DFT results

1. (10-10) La2Rh3Zn surface (space group P63/mmc, No. 194), film thickness 9.6 Å: v2-sregTM DOS within ~0.2 eV of EF 0.704 states/eV per atom
2. (001) Ti3TaMo8 surface (space group Immm, No. 71), film thickness 9.5 Å: SG4 DOS within ~0.2 eV of EF 1.035 states/eV per atom
3. (110) Hf4ZrRh surface (space group P4/mmm, No. 123), film thickness 4.5 Å: r²SCAN DOS within ~0.2 eV of EF 0.981 states/eV per atom
4. (010) LaNi2Al5 surface (space group Immm, No. 71), film thickness 17.5 Å: r²SCAN DOS within ~0.2 eV of EF 0.381 states/eV per atom
5. (10-10) Sc2Fe3Al surface (space group P63/mmc, No. 194), film thickness 8.6 Å: PBEsol DOS within ~0.2 eV of EF 1.031 states/eV per atom, spin polarization near EF -19.77 %, max. atomic spin moment ms 2.241 μB
6. (10-11) W7Cr6 surface (space group R-3m, No. 166), film thickness 4.1 Å: HSE06 DOS within ~0.2 eV of EF 0.472 states/eV per atom, spin polarization near EF 18.09 %, max. atomic spin moment ms 3.598 μB
7. (010) ScRh6Ga5 surface (space group Cmmm, No. 65), film thickness 12.8 Å: r2SCAN+SOC DOS within ~0.2 eV of EF 0.369 states/eV per atom
8. (110) Y4Ag3Zn surface (space group P4/mmm, No. 123), film thickness 7.5 Å: HSE06 (remark: doubtful) DOS within ~0.2 eV of EF 0.728 states/eV per atom